Calculated properties

one Mo atom on substrate-free monolayer 1H-WSe$_2$ with one vacant W site
functional: RPBE on r2SCAN+rVV10 geometries
remark: not checked against measurements; a trap on the path costs more to leave; from below, a trap on the path costs more to leave; leaving the opening costs more
penetration barrier from above, relative to the landing site: 0.03 eV
through-layer migration barrier for an atom landing on the lower face, relative to its landing site: 0.03 eV

Zr$_5$Ge$_3$ (zirconium germanide) (space group P6$_3$/mcm, #193), r²SCAN geometry
functional: hybrid DFT (HSE06)
average Fermi velocity: 4.71 ×10⁵ m/s

NiAl intermetallic (space group Pm-3m, #221), free-standing 1.29 nm thick (100) film, 9 atomic layers, Al-terminated on both sides, ordered F adlayer of 6.1 atoms/nm² on the top surface, T = 300 K, transport along [011]
functional: DFT (r2SCAN)
remark: not checked against measurements
width-normalized ballistic conductance at ΔE$_F$ = -0.2 eV: 16.2 G₀/nm
width-normalized ballistic conductance at ΔE$_F$ = -0.1 eV: 15.8 G₀/nm
width-normalized ballistic conductance at ΔE$_F$ = +0.1 eV: 15.9 G₀/nm
width-normalized ballistic conductance at ΔE$_F$ = +0.2 eV: 14.6 G₀/nm

RuAl intermetallic (space group Pm-3m, #221), substitutional Ga impurity at the Al site
functional: DFT (r2SCAN)
remark: not checked against measurements
formation energy above that of the most favorable Ga site, at the Ru-rich extreme where the formation energy of a native defect falls to zero: 0.00 eV
formation energy above that of the most favorable Ga site, at the Al-rich extreme where the formation energy of a native defect falls to zero: 0.40 eV
relative formation energy of Ga (most stable site = 0) at chemical potentials midway between the two limits: 0.00 eV